Simulation summary

| Compound | Symmetry | Case | Functional | Density of states N(E) averaged over approximately E_F ± 0.4 eV [states/eV per atom] | Spin polarization around the Fermi energy [%] | Total spin magnetic moment of the cell [Bohr magnetons] | Maximum spin magnetic moment on a single atom [Bohr magnetons] |
|---|---|---|---|---|---|---|---|
| intermetallic Fe4Co4Ni5 | No. 87 | Vac_Ni[0] (next to 4 Fe and 8 Ni), supercell of 26 atoms | HSE12s | 0.185 | 12.64 | 50.23 | 3.376 |